Computed values

compound  symmetry  case  method  (S²σ/τ)_max at room temperature [×10¹⁰ W/(m K² s)]  (S²σ/τ)_max at T = 600 K [×10¹⁰ W/(m K² s)]  (S²σ/τ)_max at T = 900 K [×10¹⁰ W/(m K² s)]
rhombohedral MoAg₃O₃F₃  R3  electron carriers  HSE06 with spin–orbit coupling  12  22  29